First-principles data

| Compound | Symmetry | Method | Surface energy σ [J/m²] |
|---|---|---|---|
| hexagonal InSc2S(10-11) | P63/mmc | r²SCAN | 1.02 |
| orthorhombic CdEr4S2(131) | Cmcm | r²SCAN | 1.08 |